Calculated properties

With vdW-DF-cx, we obtain for La2Au3Al4Ge [P-4m2] a density of states within about 0.2 eV of the Fermi level of 0.388 states/eV per atom. Calculations on rhombohedral CuFe3Ni3 [R3m] with mBEEF yield a density of states within about 0.2 eV of the Fermi level of 0.763 states/eV per atom, a spin polarisation near the Fermi level of -63.79 % and a largest spin moment on one atom of 2.765 μB. Calculations on orthorhombic Ti3Co5 [Cmmm] (-0.5% uniaxial strain parallel to [001]) with BEEF-vdW yield a density of states within about 0.2 eV of the Fermi level of 0.622 states/eV per atom, a spin polarisation near the Fermi level of -16.98 % and a largest spin moment on one atom of 0.548 μB. With PBEsol, we obtain for cubic Ta3Os [Pm-3n] (+1.5% uniaxial strain parallel to [110]) a density of states within about 0.2 eV of the Fermi level of 0.582 states/eV per atom, an energy relative to the unstrained cell of 3.030 meV/atom and a uniaxial stress, positive in tension of 3.876 GPa. Calculations on TiMoAs2 [Pmc21] (+1% uniaxial strain along [001]) with WC yield a density of states within about 0.2 eV of the Fermi level of 0.464 states/eV per atom. Calculations on cubic FeIn4 [Im-3m] with optB86b-vdW (remark: doubtful) yield a density of states within about 0.2 eV of the Fermi level of 0.399 states/eV per atom, a shear modulus (Hill average) of 36.10 GPa, a Young's modulus (Hill average) of 91.17 GPa, a Poisson's ratio (Hill average) of 0.263, a longitudinal speed of sound in a polycrystal of 3.896 km/s and a transverse speed of sound in a polycrystal of 2.210 km/s. Calculations on tetragonal MoCo4Ga3 [I4/mmm] with PBEsol yield a density of states within about 0.2 eV of the Fermi level of 0.477 states/eV per atom, a spin polarisation near the Fermi level of 39.86 %, a largest spin moment on one atom of 0.759 μB, a magnetocrystalline anisotropy (positive for an easy axis) of 0.025 meV/atom, a magnetocrystalline anisotropy per volume (positive for an easy axis) of 0.329 MJ/m³ and an orbital moment of the most magnetic element of 0.023 μB. With SCAN, we obtain for Ni2In3 [P-3m1] (+2.4% uniaxial strain along [0001], other dimensions held) a density of states within about 0.2 eV of the Fermi level of 0.304 states/eV per atom. Calculations on monoclinic Ru2CuAl6 [C2/m] (-1.2% uniaxial strain parallel to [100]) with vdW-DF-cx yield a density of states within about 0.2 eV of the Fermi level of 0.212 states/eV per atom, an energy relative to the unstrained cell of 1.513 meV/atom and a uniaxial stress, positive in tension of -2.817 GPa. With PBEsol, we obtain for C40 TaSi2 [P6422] (+0.75% biaxial strain in the (0001) plane) a density of states within about 0.2 eV of the Fermi level of 0.358 states/eV per atom, an energy relative to the unstrained cell of 2.098 meV/atom and a mean in-plane stress, positive in tension of 3.182 GPa. With LDA, we obtain for cubic TiAl3 [Fm-3m] a density of states within about 0.2 eV of the Fermi level of 1.038 states/eV per atom and a mean Fermi velocity of 3.206 10⁵ m/s. With PBEsol, we obtain for Ti2Ni4ZnAl [P-3m1] (-3.6% uniaxial strain along [1-100], other dimensions held) a density of states within about 0.2 eV of the Fermi level of 0.758 states/eV per atom, an energy relative to the unstrained cell of 14.80 meV/atom and a uniaxial stress, positive in tension of -10.71 GPa. Calculations on trigonal Co2AgCuAl6 [P3m1] (at 6 gigapascals) with PBEsol yield a density of states within about 0.2 eV of the Fermi level of 0.358 states/eV per atom. With vdW-DF-C09, we obtain for trigonal Mn2Rh3Sb [P-3m1] a density of states within about 0.2 eV of the Fermi level of 0.605 states/eV per atom, a spin polarisation near the Fermi level of -1.86 % and a largest spin moment on one atom of 3.732 μB. With PBEsol, we obtain for TaNb2W4Ti [R-3m] a density of states within about 0.2 eV of the Fermi level of 0.870 states/eV per atom, a shear modulus (Hill average) of 79.20 GPa, a Young's modulus (Hill average) of 214.1 GPa, an elastic constant C11 of 341.2 GPa, an elastic constant C12 of 191.8 GPa and an elastic constant C13 of 191.0 GPa. Calculations on orthorhombic Ni2PtAl5 [Imm2] with BEEF-vdW yield a density of states within about 0.2 eV of the Fermi level of 0.294 states/eV per atom. Calculations on orthorhombic Rh5Al3 [Cmmm] (fixed Pd5Al3 cell) with r2SCAN yield a density of states within about 0.2 eV of the Fermi level of 0.751 states/eV per atom. With r2SCAN, we obtain for orthorhombic MoNiAg2Al6 [Amm2] (-3% uniaxial strain parallel to [100]) a density of states within about 0.2 eV of the Fermi level of 0.323 states/eV per atom, an energy relative to the unstrained cell of 5.655 meV/atom and a uniaxial stress, positive in tension of -3.771 GPa. With PBEsol, we obtain for Co3Pt2 [P-3m1] (+0.75% biaxial strain in the (0001) plane) (remark: doubtful) a density of states within about 0.2 eV of the Fermi level of 0.999 states/eV per atom, a spin polarisation near the Fermi level of -37.56 %, a largest spin moment on one atom of 1.872 μB and an energy relative to the unstrained cell of 2.335 meV/atom. With PBEsol+U, we obtain for hexagonal CaMg6Lu [P-6m2] a density of states within about 0.2 eV of the Fermi level of 0.767 states/eV per atom, a shear modulus (Hill average) of 15.60 GPa, a Young's modulus (Hill average) of 40.99 GPa, an elastic constant C11 of 55.00 GPa, an elastic constant C12 of 38.40 GPa and an elastic constant C13 of 15.64 GPa. With r²SCAN+SOC, we obtain for PdCuZn4 [C2/m] a density of states within about 0.2 eV of the Fermi level of 0.263 states/eV per atom. With vdW-DF3-opt1, we obtain for monoclinic Au3Ni4In2 [C2/m] (+2% (001) biaxial strain) a density of states within about 0.2 eV of the Fermi level of 0.599 states/eV per atom. Calculations on hexagonal Ti4NiGaN2 [P-6m2] (-1.5% uniaxial strain parallel to [1-100]) with WC yield a density of states within about 0.2 eV of the Fermi level of 0.714 states/eV per atom. Calculations on YRu3B2 [P6/mmm] (on the lattice of URu3B2) with HSE06 yield a density of states within about 0.2 eV of the Fermi level of 0.496 states/eV per atom. Calculations on CrW3C2N2 [P3m1] with PBEsol yield a density of states within about 0.2 eV of the Fermi level of 0.338 states/eV per atom. With HSE06, we obtain for monoclinic Zr2Nb3Te4 [Cm] a density of states within about 0.2 eV of the Fermi level of 0.363 states/eV per atom. Calculations on monoclinic NbPtS4 [P2/m] with rev-vdW-DF2 yield a density of states within about 0.2 eV of the Fermi level of 0.597 states/eV per atom. Calculations on monoclinic SeTe [C2/m] (+1% (001) biaxial strain) with HSE06+D3(BJ) yield a density of states within about 0.2 eV of the Fermi level of 0.232 states/eV per atom and a mean Fermi velocity of 9.257 10⁵ m/s. Calculations on orthorhombic La2Cu2Mg [Immm] (fixed La2Cu2Zn cell) with PBEsol yield a density of states within about 0.2 eV of the Fermi level of 0.878 states/eV per atom. Calculations on monoclinic Hf2PtGe [P2_1/m] (fixed Hf2CoGe cell) with HISS yield a density of states within about 0.2 eV of the Fermi level of 0.415 states/eV per atom. With OFR2, we obtain for Ta5Mn4Co [P4/mmm] a density of states within about 0.2 eV of the Fermi level of 0.315 states/eV per atom, a spin polarisation near the Fermi level of 30.55 % and a largest spin moment on one atom of 1.397 μB. Calculations on tetragonal Cs2CrClBr5 [I4mm] (-1.2% (001) biaxial strain) with SOGGA yield a density of states within about 0.2 eV of the Fermi level of 0.948 states/eV per atom, a spin polarisation near the Fermi level of 78.60 %, a largest spin moment on one atom of 2.305 μB, an energy relative to the unstrained cell of 0.185 meV/atom and a mean in-plane stress, positive in tension of -0.174 GPa.